DFT results

- PdIn2GeTe5 (P21, No. 4): r2SCAN+rVV10 decomposition energy (negative if stable) 57 meV atom⁻¹, Fermi-level density of states 0.14 per eV per atom
- Fe7Al8 (P4/mmm, No. 123): r2SCAN meta-GGA shear modulus G 71 GPa, Young's modulus 174 GPa
- Tc5RuSb (P21/m, No. 11), no spin: r2SCAN meta-GGA crystallographic density D_x 11.34 g/cm3, atomisation energy per atom 5.62 eV/atom, Fermi-level density of states 0.917 per eV per atom
- Sr3As4O12I2 (P-3, No. 147): HSE06+D3 HSE06 bulk modulus 56 GPa, shear modulus (HSE06) 32 GPa, HSE06 Young's modulus 80 GPa